DFT results

We ran r2SCANh on W3MoSe2Te6 (P3m1) and found that its computed band gap is 0.63 eV. We ran hybrid DFT (HSE06) on FePdNi (I4mm) and found that its computed band gap is 0.00 eV. When RbHSe (P21/m) is calculated with hybrid DFT (HSE06), the computed band gap is 3.64 eV. When Zn5S4Te (P3m1) is calculated with DFT (LDA) (remark: doubtful: the gap is so narrow that the bands may be crossed or inverted), the computed band gap is 0.04 eV.